When fcc Cu Σ5 (001) twist grain boundary containing Zr (solute coverage of one atom per 0.64 nm²) is calculated with r2SCAN (remark: not checked against measurements), the E_seg^FS (substitutional site in bulk Cu → most stable site on either fracture surface, negative = bound) is -0.38 eV.